Calculated properties

- Re_i in amorphous W<sub>64</sub>B<sub>20</sub>N<sub>16</sub>, largest interstitial voids as initial sites, relaxed, arithmetic mean over sites: r2SCAN (remark: a learned potential made the glass) Bader charge of Re (at the easiest hop's saddle) 0.01 e, Bader volume of Re (at the easiest hop's saddle) 16.3 Å³, magnetic moment of Re (at the easiest hop's saddle) 0 μB, distance from Re to its nearest atom (at the easiest hop's saddle) 2.09 Å
- Re_i in amorphous Ta<sub>4</sub>N, largest interstitial voids as initial sites, relaxed, arithmetic mean over sites: r2SCAN (remark: a learned potential made the glass) Bader charge of Re (at rest) -1.51 e, Bader volume of Re (at rest) 21.7 Å³, magnetic moment of Re (at rest) 0 μB, distance from Re to its nearest atom (at rest) 2.46 Å